Simulation summary

DD-RSH-CAM with spin-orbit coupling predicts that KCdAs [P4/nmm] has a calculated DD-RSH-CAM direct–fundamental gap difference E<sub>g</sub>,dir − E<sub>g</sub> of 0.02 eV.
the study of a defect (r²SCAN, against HSE06's band edges) gives a Ta<sub>Mo</sub> center in Y<sub>2</sub>Mo<sub>4</sub>O<sub>15</sub> [P2<sub>1</sub>/c] a defect formation energy E<sub>f</sub> (E<sub>F</sub> at midgap, most favorable chemical potentials) of 2.33 eV.
r²SCAN gives the (-111) face of Ca<sub>7</sub>TiIr<sub>16</sub>O<sub>48</sub> [C2/m] a surface formation energy of 0.96 J m-2.
In the lab, Rb2S3 (Cmc21) shows a density of 2.68 g/cm³. r²SCAN+rVV10 gives Rb<sub>2</sub>S<sub>3</sub> [Cmc2<sub>1</sub>] a D<sub>calc</sub> of 3.01 g/cm^3, a decomposition energy ΔE<sub>d</sub> (compound minus competing phases) of -43 meV/atom and a cohesive energy of 3.15 eV atom⁻¹.
r²SCAN+rVV10 predicts that the (001) face of Ag<sub>2</sub>MgSiSe<sub>4</sub> [I-42m] has an IP of 5.15 eV.
r²SCAN predicts that HgCd<sub>2</sub>Se<sub>3</sub> [Cc] has a D<sub>calc</sub> of 6.31 g/cm^3, a decomposition energy ΔE<sub>d</sub> (compound minus competing phases) of 6 meV/atom and a cohesive energy of 2.29 eV atom⁻¹.
r²SCAN predicts that TbNi2B2C [I4/mmm] (remark: 4f levels left out) has a calculated bandgap of 0.00 eV.
r²SCAN+D4 gives AlAsO3 [R-3] a net spin moment of 0.00 μB/atom.
r²SCAN gives Ti<sub>6</sub>C<sub>2</sub>O [P4<sub>2</sub>/mnm] a rigidity modulus of 121 GPa and a Young modulus of 301 GPa.
the study of adsorption in BEEF-vdW (on RPBE's structures) predicts that the (001) face of HfTeSe [P2<sub>1</sub>/m] (slab: large) has a BEEF-vdW ensemble spread of the H* binding energy of 0.09 eV.
r²SCAN gives the (331) face of Heusler LaAg<sub>2</sub>In a surface formation energy of 0.99 J m-2.
r²SCAN predicts that ScIr5 [Cmmm] has a ΔE<sub>f</sub> of -0.42 eV atom⁻¹.
r²SCAN predicts that Ba<sub>5</sub>PbTa<sub>36</sub>O<sub>96</sub> [C2] has a mean atomic volume of 13.1 Å³/atom.
r²SCAN+U+rVV10 gives the (110) face of Cu<sub>2</sub>VO<sub>3</sub>(PO<sub>4</sub>) [Cm] (remark: may be polar) a surface formation energy of 0.79 J m-2.
r²SCAN+U predicts that double perovskite barium manganese tungstate has a bulk modulus B<sub>0</sub> of 135 GPa.
r²SCAN-L predicts that cubic Zn<sub>2</sub>Ti<sub>3</sub>O<sub>8</sub> (element: O) has an average σ<sub>iso</sub>(¹⁷O) of -177 ppm and a range of ¹⁷O NMR shieldings across sites of 165 ppm.
r²SCAN+rVV10 predicts that phenacite-type LiZnAsO<sub>4</sub> has a bulk modulus B<sub>0</sub> of 81 GPa.
r²SCAN gives the (230) face of beta-Li<sub>3</sub>VO<sub>4</sub> a surface formation energy of 0.56 J m-2.
HSE predicts that Mg<sub>2</sub>ZnP<sub>2</sub> [P3m1] has a calculated smallest direct band-gap energy E<sub>g</sub>,dir of 2.22 eV.
r²SCAN+U gives Fe11Ga13O32 [P-1] (remark: the magnetic order is undecided) a largest local moment of 3.96 μB, a saturation magnetization of 0.10 T and an E(lowest non-FM order) − E(FM) of 0.0 meV per magnetic atom.
r²SCAN gives Ge3As2P [C2/m] a D<sub>calc</sub> of 4.54 g/cm^3, a decomposition energy ΔE<sub>d</sub> (compound minus competing phases) of 5 meV/atom and a cohesive energy of 3.50 eV atom⁻¹.
HSE predicts that ordered GaSe<sub>0.5</sub>S<sub>0.5</sub> [P-3m1] has a calculated smallest direct band-gap energy E<sub>g</sub>,dir of 2.06 eV and a calculated E<sub>g</sub>^SOC of 2.04 eV.
a learned potential (on structures that it relaxed and DFT didn't) predicts that ScVMoO<sub>7</sub> [P-1] (ion: Cu, by: interstitial, directions: 1) has a lowest barrier to long-range interstitial Cu migration from a machine-learned interatomic potential of 0.701 eV.
r²SCAN gives Ba<sub>3</sub>Pt<sub>4</sub>As<sub>4</sub> [Immm] a ΔE<sub>f</sub> of -0.96 eV atom⁻¹.
r²SCAN gives PbMg<sub>15</sub>Zn<sub>16</sub>S<sub>32</sub> [I-4m2] a r2SCAN electronic dielectric constant of 4.67.
r²SCAN predicts that the (11-20) face of Ta<sub>2</sub>Be<sub>3</sub>Al [P6<sub>3</sub>/mmc] has a work function Φ of 4.73 eV.
r²SCAN predicts that the (10-13) face of TiNbGa [P6<sub>3</sub>/mmc] has a surface formation energy of 2.35 J m-2.
r²SCAN predicts that Sr<sub>3</sub>Ga<sub>2</sub>O<sub>6</sub> [R3] has a D<sub>calc</sub> of 4.61 g/cm^3, a decomposition energy ΔE<sub>d</sub> (compound minus competing phases) of 34 meV/atom and a cohesive energy of 5.16 eV atom⁻¹.
r²SCAN gives Sr2CoO4 [I4/mmm] (remark: the magnetic order is undecided) a net spin moment of 0.00 μB/atom.
In experiments on CdSnO3 (R-3), the band gap is 3.07 eV (ilmenite). HSE predicts that ilmenite CdSnO<sub>3</sub> [R-3] has a calculated smallest direct band-gap energy E<sub>g</sub>,dir of 2.92 eV.
r²SCAN predicts that Ti<sub>5</sub>TaC<sub>3</sub> [C2/m] has an elongation of the crystal's equilibrium form of 1.13, a particle flatness (Wulff model) of 1.04, an area-averaged γ of the equilibrium crystal shape (ECS) of 2.66 J m-2, a formation energy at a particle size of 5 nm of -0.447 eV atom⁻¹ and a degree of sphericity of the equilibrium crystal habit of 0.95.
r²SCAN predicts that Zr<sub>2</sub>Co<sub>2</sub>Pb [P4/mbm] has a bulk modulus B<sub>0</sub> of 124 GPa.